G0W0@r2SCAN, with the vacuum from r2SCAN gives the (01-12) face of Ba₂NdSbO₆ in R-3 (remark: 4f levels left out) a G₀W₀ ionization energy (IE) of the lowest-energy facet of 6.07 eV and an electron affinity from one-shot GW of -0.27 eV. G0W0@r2SCAN, with the vacuum from r2SCAN predicts that the (100) surface of Ca3Hf2O7 in Cmc21 has a G₀W₀ ionization energy (IE) of the lowest-energy facet of 6.26 eV and a G0W0 electron affinity of the most stable surface of -0.75 eV.